{"formula": "trigonal TiSiC2", "sg": "P3m1", "case": "-0.8% biaxial strain in the (11-20) plane", "xc": "MACE-MPA-0 (machine-learned potential)", "elastic strain energy [meV atom⁻¹]": 1.065, "mean biaxial stress (tension positive) [GPa]": -1.795}
{"formula": "cubic BaMoO3", "xc": "DFT-LDA", "remark": "doubtful: it includes the strain energy of another functional's geometry", "ΔHf [eV per atom]": -2.81, "experiment": "formation enthalpy -1234 kJ/mol, or -2.558 eV/atom"}